Ti$_2$Sr$_2$Ba$_2$Te$_7$Se (space group P1), at p = 2 GPa / MACE-MPA-0+D3(BJ) (machine-learned potential) (remark: without LO-TO splitting) / highest-frequency Γ mode without LO–TO splitting: 328 1/cm
Sr4NiPtZn2N2 (space group I4/mmm) / PBEsol / near-Fermi-level density of states (DOS, window half-width ≈ 0.4 eV): 0.642 states/eV per atom / G$_{VRH}$: 32.49 GPa / Young's modulus (Voigt–Reuss–Hill average): 83.58 GPa / ω$_{max}$(Γ) of the simulation cell: 855.4 1/cm / enthalpy of mixing ΔH$_{mix}$ from the P4/mmm end members Sr$_2$NiZnN and Sr$_2$PtZnN: -8.550 meV atom⁻¹ / Poisson's ratio ν$_H$ in the Hill approximation: 0.286
W$_2$Cr (space group C2/m), at the lattice parameters of VW$_2$ / PBEsol / lowest zone-center optical phonon frequency (negative if imaginary): 116.4 1/cm
Ca$_2$SrNSb (space group P4/mmm) / r2SCAN / formation enthalpy: -1.22 eV/atom
GaN (space group P4$_2$/mnm), at p = 4 GPa / HSE06 / theoretical minimum direct band gap: 3.336 eV [lab value: GaN (wurtzite, P63mc) at ambient pressure: band gap = 3.44 eV (300 K)]
CsIrS2 (space group R3m) / MVS / CBM effective mass: 0.50 m0
Li$_7$O$_2$Cl$_3$ (space group I4/mmm) / HSE06 / theoretical minimum direct band gap: 6.811 eV
Ti$_3$TaC$_2$N$_2$ (space group P4/mmm), at the lattice parameters of HfTi$_3$C$_2$N$_2$ / PBEsol / theoretical band-gap energy: 0.00 eV
TaNb3PN3 (space group Cm) / r2SCAN+SOC / theoretical band-gap energy: 0.00 eV
Ba2TiMnO6 (space group Fm-3m) / PET-OMat-S (machine-learned potential) (remark: not the ground state; without LO-TO splitting) / highest-frequency Γ mode without LO–TO splitting: 633 1/cm
AlCu$_3$ (space group P4/mmm) / PBEsol / density ρ: 7.540 g/cm3 / mean nearest-neighbour (NN) spacing: 2.563 Å / cell parameter a: 3.650 Å / unit cell dimension c: 3.599 Å / average distance from the Cu site to its first coordination shell: 2.623 Å
w-BN (space group P6$_3$mc), +0.75% shear, axes [11-20] and [1-100] / r2SCAN / E$_{strained}$ − E$_{unstrained}$: 0.436 meV atom⁻¹ / shear stress component: 3.155 GPa
SnAuMg$_4$ (space group I422) / PET-OMat-S (machine-learned potential) / volume: 22.4 Å^3/atom
Sc$_2$MgGeO$_6$ (space group P-3m1) / WC / theoretical band-gap energy: 0.00 eV
In$_2$ZnSiO$_6$ (space group R3) / r2SCAN (remark: without LO-TO splitting) / highest-frequency Γ mode without LO–TO splitting: 712 1/cm
Ag$_2$CuLu$_3$O$_6$ (space group C2/m) / PBEsol / CBM effective mass: 0.56 m0